Simulation summary

Ge4Ta3Y2 in P2_1/c by r²SCAN => shear modulus of elasticity 93 GPa, tensile modulus 230 GPa
AgHfPt6 in P4/mmm by r²SCAN => H adsorption energy (r2SCAN) -0.58 eV
Au3Mo7PdV in C2/m by r²SCAN => E_f -0.01 eV/atom
Au2Ni3Pd in C2/m by r²SCAN => maximum magnetic moment on an individual atom 0.95 Bohr magnetons, saturation magnetic polarisation Js 0.35 T, absolute spin polarisation at the Fermi level 59 %, lowest energy among non-FM spin configurations, referenced to FM 9 meV per magnetic atom
(11-2)-oriented Ag3Au2Mn surface in C2/m by r²SCAN => work function 4.55 eV
OsSTe in P2_13 by r²SCAN => net magnetic moment μ 0.00 μB/atom
(210)-oriented Fe2PtSi surface in F-43m by r²SCAN => work function 4.33 eV
TlPb15Te16 in Im-3m by r²SCAN => net magnetic moment μ 0.00 μB/atom